Calculated properties

1. HgMgSe2 in Pmc21: r2SCAN V/N 27.9 Å³ per atom
2. monoclinic Ge3 S1 Se3 Sn3 Te2 in Cm: PET-OMAD-S (machine-learned potential) bulk elastic modulus 40 GPa
3. orthorhombic N1 W1 Zr1 in Imma, at the lattice parameters of TiWN: r2SCAN average nearest-neighbor distance ⟨dNN⟩ 2.114 Å, Zr-site bond length averaged over the 3 nearest neighbours 2.128 Å
4. rhombohedral Au5 Pd1 in R32: PBEsol (remark: without LO-TO splitting) highest Γ-point phonon frequency 160 cm^-1